ωB97M-V/SMD//B3LYP-D4 gives TS1 of Si(NH2)(OH)2-NHSiH3 + H2O (silicon nitride cluster model, Si–N cleavage, NH3-assisted, aq.) (3 further explicit waters, etchant at 1 mol/L, associative path; at this point: Si-O forms and H transfer) a Si–N(leaving group) Wiberg bond index of 0.77, an IAO atomic charge at the Si centre of 1.80 e, an IAO charge q(N) of the leaving atom of -1.19 e and a Si-O Wiberg bond order (forming bond) of 0.20.

ωB97M-V/SMD//B3LYP-D4 gives the first transition structure for solution-phase (water) scission of the Si–N linkage of Si(OH)F2–NHSiH3, a silicon nitride cluster model, by HF2⁻ with NH4⁺ (3 further explicit waters, etchant at 1 mol/L, its parts already together, associative path; at this point: Si-F forms) a Si–N(leaving group) Wiberg bond index of 0.81, an IAO atomic charge at the Si centre of 1.97 e, an IAO charge q(N) of the leaving atom of -1.20 e and a Si-F Wiberg bond order (forming bond) of 0.17.

ωB97M-V/SMD//B3LYP-D4 gives the second transition state for cleavage of the Si-N bond in the silicon nitride cluster model SiF3-N(SiH3)2 by aqueous OH⁻ (6 further explicit waters, etchant at 1 mol/L, associative path; at this point: Si-O forms) a Si–N(leaving group) Wiberg bond index of 0.64, an IAO atomic charge at the Si centre of 1.92 e, an IAO charge q(N) of the leaving atom of -1.34 e and a Si-O Wiberg bond order (forming bond) of 0.18.

ωB97M-V/SMD//B3LYP-D4 gives TS1 for cleavage of the Si–N bond of Si(OH)3–NHSiH3 (silicon nitride cluster model) by aqueous H3PO4 (1 further explicit water, etchant at 1 mol/L, associative path; at this point: Si-O forms) a Si–N(leaving group) Wiberg bond index of 0.54, an IAO atomic charge at the Si centre of 1.90 e, an IAO charge q(N) of the leaving atom of -0.94 e and a Si-O Wiberg bond order (forming bond) of 0.10.

ωB97M-V/SMD//B3LYP-D4 gives TS1 for cleavage of the Si–N bond of SiF3–N(SiH3)2 (silicon nitride cluster model) by aqueous HF (1 further explicit water, etchant at 1 mol/L, associative path; at this point: Si-F forms and H transfer) a Si–N(leaving group) Wiberg bond index of 0.80, an IAO atomic charge at the Si centre of 2.02 e, an IAO charge q(N) of the leaving atom of -1.35 e and a Si-F Wiberg bond order (forming bond) of 0.20.

ωB97M-V/SMD//B3LYP-D4 gives the third stable intermediate on the aqueous OH⁻ pathway for Si-N bond breaking in Si(NH2)3-NH2 as a cluster model of silicon nitride (1 further explicit water, etchant at 1 mol/L, associative path; at this point: adduct) a Si–N(leaving group) Wiberg bond index of 0.25, an IAO atomic charge at the Si centre of 1.73 e, an IAO charge q(N) of the leaving atom of -0.79 e and a Si-O WBO (newly formed bond) of 0.67.

ωB97M-V/SMD//B3LYP-D4 predicts that the fourth transition state in the aqueous cleavage of the Si-N bond of Si(NH2)F2-NHSiH3 (a cluster model of silicon nitride) by HO2⁻ (keeping its O-O bond) (3 further explicit waters, etchant at 1 mol/L, associative path; at this point: H transfer) has a Si–N(leaving group) Wiberg bond index of 0.50, an IAO atomic charge at the Si centre of 1.85 e and an IAO charge q(N) of the leaving atom of -1.04 e.

ωB97M-V/SMD//B3LYP-D4 predicts that the second transition state in the aqueous cleavage of the Si-N bond of Si(OH)3-NHSiH3 (a cluster model of silicon nitride) by H3PO4 (no further explicit waters, etchant at 1 mol/L, associative path; at this point: Si-N breaks) has a Si–N(leaving group) Wiberg bond index of 0.10, an IAO atomic charge at the Si centre of 1.94 e and an IAO charge q(N) of the leaving atom of -1.01 e.

ωB97M-V/SMD//B3LYP-D4 predicts that the third transition state in the aqueous cleavage of the Si-N bond of Si(NHSiH3)3-NH2 (a cluster model of silicon nitride) by HO2⁻ (keeping its O-O bond) (3 further explicit waters, etchant at 1 mol/L, associative path; at this point: Si-N breaks) has a Si–N(leaving group) Wiberg bond index of 0.17, an IAO atomic charge at the Si centre of 1.74 e and an IAO charge q(N) of the leaving atom of -0.81 e.

ωB97M-V/SMD//B3LYP-D4 predicts that the fifth transition state in the aqueous cleavage of the Si-N bond of Si(NHSiH3)(NH2)2-NH2 (a cluster model of silicon nitride) by HF with HCl (3 further explicit waters, etchant at 1 mol/L, its parts already together, associative path; at this point: Si-N breaks) has a Si–N(leaving group) Wiberg bond index of 0.07, an IAO atomic charge at the Si centre of 1.85 e and an IAO charge q(N) of the leaving atom of -0.87 e.

ωB97M-V/SMD//B3LYP-D4 predicts that the second intermediate in the aqueous cleavage of the Si-N bond of SiF3-N(SiH3)2 (a cluster model of silicon nitride) by F⁻ (2 further explicit waters, etchant at 1 mol/L, associative path; at this point: adduct) has a Si–N(leaving group) Wiberg bond index of 0.59, an IAO atomic charge at the Si centre of 1.94 e, an IAO charge q(N) of the leaving atom of -1.34 e and a Si-O WBO (newly formed bond) of 0.34.

ωB97M-V/SMD//B3LYP-D4 gives the first transition structure in the reaction where the H2PO4⁻ anion cleaves the Si–N bond of Si(NHSiH3)(NH2)2–NH2 (a molecular model of silicon nitride) in water (3 further explicit waters, etchant at 1 mol/L, associative path; at this point: Si-O forms) a Si–N(leaving group) Wiberg bond index of 0.53, an IAO atomic charge at the Si centre of 1.74 e, an IAO charge q(N) of the leaving atom of -0.79 e and a Si-O Wiberg bond order (forming bond) of 0.17.

ωB97M-V/SMD//B3LYP-D4 predicts that the intermediate in aqueous HF2⁻ cleavage of the Si-N bond of Si(OH)3-NHSiH3, a Si3N4 cluster model (6 further explicit waters, etchant at 1 mol/L, associative path; at this point: adduct) has a Si–N(leaving group) Wiberg bond index of 0.41, an IAO atomic charge at the Si centre of 1.89 e, an IAO charge q(N) of the leaving atom of -0.94 e and a Si-F WBO (newly formed bond) of 0.51.

ωB97M-V/SMD//B3LYP-D4 predicts that the second transition state in the aqueous cleavage of the Si-N bond of Si(OSiH3)(NH2)2-NHSiH3 (a cluster model of silicon oxynitride) by OH⁻ with N(CH3)4⁺ (3 further explicit waters, etchant at 1 mol/L, its parts already together, associative path; at this point: H transfer) has a Si–N(leaving group) Wiberg bond index of 0.47, an IAO atomic charge at the Si centre of 1.73 e and an IAO charge q(N) of the leaving atom of -1.04 e.

ωB97M-V/SMD//B3LYP-D4 gives the first TS for cleaving the Si-N bond of a Si(NH2)(OH)2-N(SiH3)2 silicon nitride cluster with HF in the presence of H3PO4, in aqueous solution (3 further explicit waters, etchant at 1 mol/L, its parts already together, associative path; at this point: Si-F forms and H transfer) a Si–N(leaving group) Wiberg bond index of 0.77, an IAO atomic charge at the Si centre of 1.85 e, an IAO charge q(N) of the leaving atom of -1.34 e and a Si-F Wiberg bond order (forming bond) of 0.13.

ωB97M-V/SMD//B3LYP-D4 gives the first intermediate of Si-N bond cleavage by NH3 in the silicon nitride cluster model Si(NH2)3-NH2 in water (3 further explicit waters, etchant at 1 mol/L, associative path; at this point: adduct) a Si–N(leaving group) Wiberg bond index of 0.72, an IAO atomic charge at the Si centre of 1.68 e and an IAO charge q(N) of the leaving atom of -1.00 e.